First-principles data

| Compound | Symmetry | Case | Functional | Remark | Result |
|---|---|---|---|---|---|
| NaHS | P21/m | - | HSE12 | without LO-TO splitting | highest-frequency Γ mode without LO–TO splitting 2686 1/cm |
| Ta5Mo2 | R-3m | - | PBEsol | - | K_0 226 GPa |
| P-Ti3AlC | - | uniaxial strain ε = +1.5% along [110] | r2SCAN | without LO-TO splitting | highest-frequency Γ mode without LO–TO splitting 698 1/cm |
| LaIrCuZn | R3m | - | r2SCAN | - | V/N 19.9 Å3/atom |
| Sb4AlP4As | I-4m2 | - | HSE06 | - | calculated band gap 0.00 eV |
| CdMgSeTe | No. 24 | - | PBEsol | - | orientationally averaged effective hole mass (harmonic average) 0.306 mₑ; isotropic shear modulus μ (Hill approximation) 13.69 GPa; isotropic Young's modulus in the Voigt–Reuss–Hill (VRH) scheme 37.13 GPa; Poisson's ratio ν_H in the Hill approximation 0.357; v_L (polycrystal) 3.613 km/s |
| Mg3PBrI2 | No. 6 | - | r2SCAN | - | ε(0) 6.4 |
| Cs2OsO2F4 | No. 12 | - | PBEsol | - | V/N 18.6 Å3/atom |
| W7Ir | C2/m | - | r2SCAN+SOC | - | V/N 15.7 Å3/atom |
| CoNi5 | No. 123 | uniaxial strain ε = -1.6% along [110] | MEAM (force field) | - | total energy per atom referenced to zero strain 1.421 meV/atom; uniaxial normal stress (compression negative) -2.573 GPa |
| Co3IrSb4TeSe3 | No. 146 | - | vdW-DF | doubtful: it includes the strain energy of another functional's geometry | ΔE_mix vs. R3 Ir4Sb4TeSe3 and R3 Co4Sb4TeSe3 -0.873 meV/atom |
| AsAt3 | No. 148 | - | PBEsol | - | calculated band gap 1.65 eV |